DFT results

titanium(III) bromide (TiBr3), 2D form, uniaxial strain of -0.75% parallel to the shortest primitive vector
functional: DFT-PBEsol
work function: 4.86 eV

MoVSe4 (molybdenum vanadium selenide), 2D form
functional: DFT-r2SCAN
work function: 5.51 eV

Ge2Sb2Te, sheet
functional: DFT-PBEsol
work function: 4.55 eV

HfSnTe4 (hafnium tin telluride), 2D form
functional: DFT (LDA)
work function: 5.53 eV

TaSnTe4 (tantalum tin telluride), 2D form
functional: RPBE+SOC
work function: 4.75 eV

Pt3Te2 (platinum telluride), 2D form
functional: revPBE
work function: 3.81 eV

ReSeTe, 2D form
functional: revPBE
work function: 4.00 eV

molybdenum(IV) telluride (MoTe2), 2D form
functional: DFT-HSE06
remark: doubtful: this k-mesh is coarse for a metal
work function: 4.56 eV